DFT results

Sr2BiF2 (space group I4/mmm), point defect V_Sr[0], 25-site supercell, all Δμ = 0 relative to the elemental phases; DFT-PBEsol; formation enthalpy: 3.91 eV
MnCo3 (space group P-6m2); DFT-PBEsol (remark: doubtful); cell length a: 2.449 angstrom; unit cell dimension c: 7.821 angstrom; density: 9.470 g/cm3; nearest-neighbor distance averaged over all atoms: 2.403 angstrom; min. internuclear distance: 2.393 angstrom
SnTiO3 (space group P21/m), (010) surface, 5.6 Å film; DFT-HSE06; calculated smallest valence-to-conduction band gap at the same k-point: 3.725 eV
TaAlB (space group C2/c), point defect Ga_B, 1-in-10 replacement; DFT-PBEsol; ΔE_sub: 2.78 eV
CuSiO3 (space group Pmma), Sn substituting for Si, 1 in 6; PBEsol+DMFT (remark: not the ground state); largest long-lived d-shell local moment in the paramagnetic state: 0.869 Bohr magnetons; largest instantaneous d-shell magnetic moment: 0.943 Bohr magnetons
Ta2PtPd4 (space group C2/m); DFT (LDA); average DOS within approximately ±0.2 eV of the Fermi level: 0.550 states/eV per atom
IrAsTe (space group Pca2_1), (010) face, film 12.3 angstroms in thickness; r²SCAN+D3(BJ); IP: 5.13 eV
HfB2 (space group P-3m1), point defect Mg_Hf, 1-in-18 replacement; r²SCAN+SOC (remark: doubtful: it includes the strain energy of another functional's geometry); ΔE_sub: 2.77 eV
L10 CoNi (space group P4/mmm); MEAM (force field); average volume per atom: 11.0 Å³ per atom
SrRhSn (space group P4/nmm); PET-OMAD-S (machine-learned potential); bulk elastic modulus: 47 GPa
Ca3GaO (space group Pm-3m), point defect In_Ga, 1-in-8 replacement; SevenNet-l3i5 (machine-learned potential); ΔE_sub: -0.10 eV
Pt2ZnSi2 (space group C2/m), point defect Ge_Si, x_Ge = 12.5%; DFT-PBEsol; average DOS within approximately ±0.4 eV of the Fermi level: 0.279 states/eV per atom
V2WMoTe8 (space group Pmm2); r²SCAN+rVV10 (remark: doubtful: the average over energy may be far from the value at the Fermi level itself, and can even change the other way); near-EF spin polarization: -22.02 %
LiMn3Pt4Sn4 (space group P-43m); SevenNet-l3i5 (machine-learned potential); ΔHf: -0.42 eV per atom
MgPt5Zn4 (space group P4/mmm), (110) face, film 8.1 angstroms in thickness; DFT-HSE06; average DOS within approximately ±0.2 eV of the Fermi level: 0.247 states/eV per atom
Ge3Ga2Si31 (space group Cm), two dopants in close proximity; TM (remark: doubtful: it includes the strain energy of another functional's geometry); energy of the pair relative to the two isolated defects: 0.073 eV
TaMo2S6 (space group Cm); vdW-DF2; calculated bandgap: 0.00 eV
GeO2 (space group I-4), P substituting for O (site 2 of 2), 1 in 24; MACE-MPA-0 (machine-learned potential); ΔE_sub: 4.43 eV
γ-Si3N4 (space group Fd-3m), point defect Nb_Si (6-fold site), x_Nb = 4.17%; sX-LDA (remark: doubtful); calculated max. energy gap near EF: 1.996 eV; vs experimental value: undoped Si3N4 (c (cubic), Fd-3m): band gap 4.8 eV
Cs2CaCd2Te4 (space group P-1), point defect Ba_Cs, 1-in-8 replacement; mBEEF (remark: doubtful: it includes the strain energy of another functional's geometry); ΔE_sub: 0.17 eV
LaYP2 (space group R-3m), (10-10) surface, 10.6 Å film; r²SCAN+SOC (remark: doubtful: it includes the strain energy of another functional's geometry); surface energy σ: 1.73 J/m^2
Ge2Si (space group P2/m), (100) face, film thickness: 10.3 Å, termination: H; vdW-DF3-opt2; electron affinity: 3.68 eV
In3Al2P5 (space group Cm), neutral Al vacancy (site 1 of 2), 30-atom cell, from the pure elements; DFT (LDA) (remark: doubtful: it includes the strain energy of another functional's geometry); formation enthalpy: 4.24 eV
La3IrPt (space group C2/m), (001) face, film 9.4 angstroms in thickness; DFT-r2SCAN; E_vac − EF: 2.61 eV
NbRuP (space group Pnma), (001) surface, 3.6 Å film; HSEsol; average DOS within approximately ±0.2 eV of the Fermi level: 0.601 states/eV per atom
Cd4Hg2Se5Te (space group Cm), point defect Te_Se[0] (site 5 of 5), simulation box of 36 atoms; r²SCAN-L; calculated max. energy gap near EF: 0.242 eV; calculated HOMO-LUMO energy gap ΔEHL: 0.242 eV
Zr4PtSi (space group P4/mcc), point defect Pt_Zr[0], 24-site supercell, all Δμ = 0 relative to the elemental phases; DFT (LDA) (remark: doubtful: it includes the strain energy of another functional's geometry); formation enthalpy: 0.02 eV
Ca2Pt3CuGa4 (space group P-4m2), point defect Ga_Pt[0] (4-fold site), 30-site supercell, all Δμ = 0 relative to the elemental phases; DFT-PBEsol; formation enthalpy: 0.88 eV
Nb2VC2, film with its surfaces parallel to the (001) planes, approximately 11 Å thick, indexed in the unit cell of the ordered structure; DFT-r2SCAN; E_vac − EF: 3.19 eV
Ti3B4 (space group Immm), (100) face, film 6.0 angstroms in thickness; DFT-r2SCAN; nearest-neighbor distance averaged over all atoms: 1.976 angstrom; separation of the film's two opposite outermost atomic planes: 4.702 angstrom; min. internuclear distance: 1.707 angstrom
Pd9Au2Zn (space group P4/mmm), point defect N_i[0], 24-site supercell, all Δμ = 0 relative to the elemental phases; DFT-PBEsol; formation enthalpy: 1.20 eV
In3GaAl3N7 (space group R3m), point defect V_In[0] (site 3 of 3), 42-site supercell, all Δμ = 0 relative to the elemental phases; DFT-r2SCAN; formation enthalpy: 5.76 eV